Simulation summary

Q: What does r2SCAN-L give for orthorhombic Co3Pt2PdNi2 (Pmmm)?
A: The calculated band gap is 0.00 eV.

Q: What does HSE give for rhombohedral MnCo4Te6 (R-3) ((0001) in-plane biaxial strain of -2%) (remark: not the ground state)?
A: The calculated band gap is 0.00 eV.

Q: What does HSE give for 1T-molybdenum diselenide?
A: The calculated band gap is 0.00 eV.
When MoSe2 (layer-type, P63/mmc) is measured, the band gap is 1.1 eV.

Q: What does rSCAN give for isoferroplatinum (FePt3) (remark: not the ground state)?
A: The calculated band gap is 0.00 eV.